First-principles data

CdZnTe2 (space group Pna21, no. 33); r2SCAN; magnetization M: 0.0 μB/atom